Calculated properties

Compound & Space group & Case & Method & Remark & Result \\
\hline
KZnN3O6 & R3 & on the lattice of KCdN3O6 & PBEsol & doubtful: a control may not isolate what it is meant to, or may not be quite as described & elastic constant C44 8.27 GPa \\
cadmium mercury sulfide (Cd$_{2}$HgS$_{3}$) & I4/mmm, no. 139 & - & PBEsol & - & volume 20.0 Å³ per atom \\